| compound | space group | theory | occupied V d-band center [eV] |
|---|---|---|---|
| V4GaSnC2 | P-6m2, hexagonal | r²SCAN | -2.60 |